According to PBE, magnesium oxide (F-43m, cubic) has an E − E_rocksalt of 105.2 meV/atom.